Simulation summary

| Formula | Symmetry | Method | Result |
|---|---|---|---|
| InLa2SrN | P4/mmm | HISS | DOS near E_F (about ±0.4 eV) 0.333 states/eV per atom |
| ZnCd2SnO4 | Imma | LDA | DOS near E_F (about ±0.4 eV) 0.060 states/eV per atom |
| Sr2GeTe5 | Cm | PBEsol | DOS near E_F (about ±0.4 eV) 0.214 states/eV per atom; maximum zone-centre phonon frequency ω_max of the modelled cell 186.0 cm^-1 |
| Sr2Au4ZnAgAl4 | C2/m | HSE06 | DOS near E_F (about ±0.4 eV) 0.278 states/eV per atom |